First-principles data

compound, symmetry, system, functional, result
orthorhombic PdSnS, Pca21, -, derived from perturbation theory for the dielectric response (r²SCAN), largest principal refractive index 4.89; mean Born charge of Pd -1.83 e
tetragonal GeO2 (germanium dioxide), I-42d, gap: G0W0, "the Bethe-Salpeter equation (on r²SCAN's bands, from G0W0's gap)", calculated photon energy of the first bright exciton (counted from G0W0's gap) 6.29 eV
tetragonal Li3SbS4 (lithium thioantimonate), I-42m, -, HSE06 hybrid DFT, calculated band gap 3.4 eV
tetragonal LiIn2Pb, P4/mmm, -, r2SCAN meta-GGA, volume 25 Å³ per atom